Computed values

compound, symmetry, system, functional, result
tetragonal ordered KCaP0.5As0.5, No. 99, "germanium incorporated on the arsenic sublattice, 1/4 substitution", r2SCAN+rVV10, substitution energy 2.7 eV
hexagonal ordered NbS0.5Se1.5, No. 187, "neutral sulfur-on-selenium antisite (site 3 of 3), 36-atom simulation cell", HSE06+D3(BJ), density of states within about 0.4 eV of the Fermi level 0.616 states/eV per atom